First-principles data

We ran RPBE//rev-vdW-DF2 on the reaction Ti(N(CH3)2)* → Ti* + N(CH3)2* on Si/Ti-terminated C54-TiSi2(131) (axes a < b < c) (remark: this method puts whole depositions too far uphill) and found that its reaction energy (each species adsorbed separately) is 0.52 eV.
When the reaction O-H* + HfCp(NMe2)3 → O-Hf(NMe2)3* + CpH (HfCp(NMe2)3 = (cyclopentadienyl)tris(dimethylamido)hafnium) on amorphous Si2N2O substrate exposing 1.7 NH2, 3.4 OH and 3.4 NH sites per square nanometer (1.18 nm² cell) is calculated with rev-vdW-DF2//r2SCAN+rVV10 (remark: not checked against measurements; its edge-sharing tetrahedra may be unusually reactive; one patch of a glass that a learned potential made; the gaseous product is hardly bound there; the slab has a lower form), the reaction energy (from the separated reactants to the adsorbed products) is -0.36 eV.
We ran ωB97M-V//r2SCAN+rVV10 with a CCSD(T) cluster correction on the reaction N-H* + B2H6 → N-B2H5* + H2 (first ligand exchange) on β-phase Si3N4(0001) with surface group densities of 6.0 nm⁻² (NH2) and 6.0 nm⁻² (NH) (1.50 nm² cell) (remark: not checked against measurements; other bonds change too) and found that its reaction energy (from the separated reactants to the separated products) is -0.65 eV, its reaction energy (from the separated reactants to the adsorbed products, before desorption) is -0.72 eV and its desorption energy of the gaseous product is 0.07 eV.
We ran optB88-vdW//rev-vdW-DF2 on the dissociation of adsorbed AlHCl2 into adsorbed AlHCl and Cl on Ni(111) (remark: this method puts whole depositions too far uphill) and found that its reaction energy (each species adsorbed separately) is -0.15 eV.